Simulation summary

With r2SCAN, we obtain for a neutral Sn-on-Au antisite (site 5 of 5) in Au5GaSn4 [P1] (30-atom cell) a mean outward shift of the defect site's first shell of neighbours of 0.140 Å and a largest shift of a host atom of 0.382 Å. With vdW-DF3-opt1, we obtain for the Be_Pd defect (site 2 of 2) in D022 TaPd3 (substituted fraction x = 1/27) (remark: doubtful: it includes the strain energy of another functional's geometry) a substitution energy of 0.98 eV. With HSE06, we obtain for the (11-20) surface of Mg2LaAu4Zn [R-3m] (4.5 Å film) (remark: doubtful: it includes the strain energy of another functional's geometry) a surface energy of 0.87 J/m2. Calculations on Pt6CuNi3Al6 [I4mm, #107] with r2SCAN yield a volume of 13.8 Å³/atom. With BLYP, we obtain for TlSbO3 [R-3] a calculated widest gap near the Fermi level of 2.600 eV and a calculated gap between filled and empty levels of 2.600 eV. With r2SCAN, we obtain for the Bi_Cu defect (site 1 of 3) in Cu2C3S3 [P-1, #2] (12.5% Bi-doped) a lattice constant a of 3.950 Å, a lattice constant b of 8.351 Å, a lattice constant c of 8.451 Å, a mean distance from the doped site to its 4 nearest neighbours of 2.715 Å and a change in volume per atom of 3.389 %. With r2SCAN+SOC, we obtain for BaSr3Pd2Ag6Ga8 [Fmm2, #42] a density of states within about 0.4 eV of the Fermi level of 0.488 states/eV per atom. Calculations on Si substituting for Ga (12-fold site) in YCu4Ga6 [P-6m2] (8.33% Si) with r2SCAN+SOC yield a density of states within about 0.4 eV of the Fermi level of 0.286 states/eV per atom. With HSE12s+SOC, we obtain for the TaCuGe(001) surface [Pnma, #62] (14.7 Å thick film) (remark: doubtful: it includes the strain energy of another functional's geometry) a surface energy of 2.18 J/m2. With optB88-vdW, we obtain for Lu3Au5 [P-62m, #189] a volume of 21.3 Å³/atom. With r2SCAN+rVV10, we obtain for a sheet of CoSe2 [P-3m1, #164] (number of layers: 1) a density of states within about 0.2 eV of the Fermi level of 0.689 states/eV per atom. With r2SCAN, we obtain for the Ce2Ni2Sn(010) surface [Immm, #71] (8.6 Å thick film) a net moment of 0.41 μB/atom. With LDA, we obtain for a neutral Zn vacancy in Mg2HgZnTe4 [P3m1] (32-atom cell) a net spin moment of the cell of 0.000 μB and a largest spin moment on one atom of 0.000 μB. With r2SCAN, we obtain for the Bi_Ta defect in Ta2NbMoSe8 [P-6m2, #187] (16.7% Bi-doped) a density of states within about 0.4 eV of the Fermi level of 0.456 states/eV per atom. Calculations on the Au_W defect in Ba2WO5 [Pnma, #62] (substituted fraction x = 1/4) with r2SCAN+D3(BJ) yield a net spin moment of the cell of 1 μB and a largest spin moment on one atom of 0.181 μB. With LDA+U, we obtain for the Ba2NiF6(0001) surface [P-3m1, #164] (9.0 Å thick film) a largest spin moment on one atom of 1.727 μB. With r2SCAN, we obtain for the Mg_In defect in Ag5In [R3m, #160] (substituted fraction x = 1/4) a lattice constant a of 2.975 Å, a lattice constant c of 42.45 Å, a mean distance from the doped site to its 12 nearest neighbours of 2.970 Å and a change in volume per atom of -1.405 %. Calculations on TaTi3Mo2Pt2 [I4mm, #107] with OFR2 (remark: doubtful: it includes the strain energy of another functional's geometry) yield an energy of mixing from Ti2MoPt and Ta2MoPt in the P4/mmm structure of -17.06 meV/atom. Calculations on CrMo2C2 [C2/m, #12] with HSE06 yield a density of states within about 0.4 eV of the Fermi level of 0.352 states/eV per atom, a spin polarisation near the Fermi level of -14.55 % and a largest spin moment on one atom of 2.380 μB. Calculations on the V_Ni^{0} defect (14-fold site) in Pt2Ni3Al5 [P4/mmm, #123] (40-atom supercell, referenced to the pure elements) with PET-OMat-S (machine-learned potential) yield a defect formation energy of 1.14 eV. With PBEsol, we obtain for Cd4HgSeTe4 [Cm, #8] (remark: without LO-TO splitting) a top optical phonon of 178 cm-1. With HISS, we obtain for the RhCu4Al5(110) surface [P4/m, #83] (18.6 Å thick film) a density of states within about 0.2 eV of the Fermi level of 0.209 states/eV per atom. Calculations on the ScPd2Ga(10-10) surface [P6_3/mmc, #194] (11.1 Å thick film) with mBEEF yield a work function of 3.77 eV. With r2SCAN, we obtain for Li3NbO4 [I-43m, #217] an energy of formation of -2.70 eV/atom. Calculations on the Ba2IrO6(110) surface [Fm-3m, #225] (11.4 Å thick film) with mBEEF (remark: doubtful: it includes the strain energy of another functional's geometry) yield a surface energy of 0.42 J/m2. With r2SCAN, we obtain for the V_Zn^{0} defect in YCo2Zn [R3m, #160] (32-atom supercell, referenced to the pure elements) a defect formation energy of 1.48 eV. Calculations on Ba8Mg [I4/mmm, #139] with PET-OMat-S (machine-learned potential) (remark: without LO-TO splitting) yield a top optical phonon of 120 cm-1. With PBEsol, we obtain for the Se_P defect (next to 4 B) in InB3P4 [P-4m2, #115] (12.5% Se-doped) a density of states within about 0.4 eV of the Fermi level of 0.207 states/eV per atom. Calculations on the Y3Ru2Au(110) surface [P4/mmm, #123] (7.2 Å thick film) with LDA (remark: doubtful: it includes the strain energy of another functional's geometry) yield a surface energy of 1.80 J/m2. With LDA, we obtain for the Cu8Ge(100) surface [I4/mmm, #139] (7.6 Å thick film) a work function of 4.87 eV. With PET-MAD-S 1.6 (machine-learned potential), we obtain for the Ag3Cu2(110) surface [P4mm, #99] (6.1 Å thick film) a surface energy of 1.20 J/m2. With r2SCAN, we obtain for the Si_Ga defect in GaTaO4 [Pbcn, #60] (substituted fraction x = 1/8) a lattice constant a of 4.495 Å, a lattice constant b of 11.53 Å, a lattice constant c of 4.833 Å, a mean distance from the doped site to its 6 nearest neighbours of 1.803 Å and a change in volume per atom of -1.067 %.